With DD-r²SCAN, we obtain for a Ga atom occupying a Sn lattice site neighboring a Ga atom occupying a Sn lattice site in rutile SnO2 (P42/mnm, tetragonal) (ground-state structure at each charge state q) (remark: the supercell may bias an open shell's anisotropy; not checked against measurements) a slope of the formation energy with tensile biaxial strain in the (001) plane (charge -1, Fermi level at the valence band top) of 69 meV/% and a slope of the formation energy with tensile strain under uniaxial stress along [100] (charge -1, Fermi level at the valence band top) of 14 meV/%.
Calculations on a W atom occupying a Hf lattice site neighboring an Al atom occupying a Zr lattice site in ZrHfO4 (Pc, monoclinic) (alloy with ordered site occupancies, energetically preferred defect structure taken separately for each charge) with DFT (r2SCAN) (remark: the supercell may bias an open shell's anisotropy; not checked against measurements) yield a slope of the formation energy with tensile biaxial strain in the (001) plane (charge 0) of 179 meV/% and a slope of the formation energy with tensile strain under uniaxial stress along [100] (charge 0) of 40 meV/%.
Calculations on an Y atom occupying a Hf lattice site neighboring a Ta atom occupying a Hf lattice site in m-HfO2 (ground-state structure at each charge state q) with DD-r²SCAN (remark: the supercell may bias an open shell's anisotropy; not checked against measurements) yield a slope of the formation energy with tensile biaxial strain in the (001) plane (charge +1, Fermi level at the valence band top) of -68 meV/% and a slope of the formation energy with tensile strain under uniaxial stress along [100] (charge +1, Fermi level at the valence band top) of -6 meV/%.
Calculations on Ge on Al's site next to Zr on Al's site in α-Al2O3 (R-3c) (in its lowest form at each charge) with hybrid DFT (HSE06) (remark: the supercell may bias an open shell's anisotropy; not checked against measurements) yield a slope of the formation energy with tensile biaxial strain in the (001) plane (charge -1, Fermi level at the valence band top) of -882 meV/% and a slope of the formation energy with tensile strain under uniaxial stress along [100] (charge -1, Fermi level at the valence band top) of -309 meV/%.